Calculated properties

We ran r2SCAN+rVV10 shifted to the HSE06 gap on Ba<sub>4</sub>PoSe<sub>3</sub> (#47) and found that its refractive index at 589 nm (along a) is 2.48, its refractive index at 589 nm (along b) is 2.45 and its refractive index at 589 nm (along c) is 2.46.